First-principles data

LAK on r2SCAN geometries run on amorphous InGaZnO4 (cooled at 3 K/ps), O atom (bonded to 1 In, 1 Ga and 1 Zn; 3.87 Å from the defect) at an O vacancy (charge +2; the missing O was bonded to 1 In, 1 Ga and 1 Zn; nearest metals Zn at 2.3 Å, Zn at 2.8 Å, Ga at 3.0 Å, Ga at 3.0 Å and In at 3.2 Å) (remark: such values missed their lab check; a learned potential made the glass) finished: electric quadrupole coupling constant C_Q of the O-17 nucleus = 5.36 MHz